Q: What does DFT-PBEsol give for neutral V_Fe in Fe-Rh-Pt compound FeRh2Pt [#123] (32-site supercell, all Δμ = 0 relative to the elemental phases)?
A: The E_f is 2.0 eV.

Q: What does SCAN+rVV10 give for P_As in chalcopyrite SnCdAs2 (on 1 of 20 sublattice sites) (remark: doubtful: it includes the strain energy of another functional's geometry)?
A: The substitution energy E_sub is 0.0 eV.

Task: estimate the HISS result for a two-dimensional structure of CrAlSe3 (chromium aluminum selenide) [#11] (1-layer) (remark: doubtful).
Answer: electron effective mass 0.94 m_e

Q: What does DFT-r2SCAN give for Si substituting for Bi (site 2 of 3) in Bi3SbTe6 [P21/m] (1 in 12)?
A: The substitution energy E_sub is 1.4 eV.